Simulation summary

According to PBEsol, the (11-20) surface of Ga2Te3 (R-3m) (4.1 Å film) has a mean distance to the nearest neighbour of 2.618 Å, a distance between the film's outermost nuclei of 3.102 Å and a shortest distance between two atoms of 2.573 Å.
According to PBEsol, a wurtzite InSb(10-10) slab (P63mc) (d_slab = 8.0 Å) has a mean distance to the nearest neighbour of 2.791 Å, a distance between the film's outermost nuclei of 5.960 Å and a shortest distance between two atoms of 2.757 Å.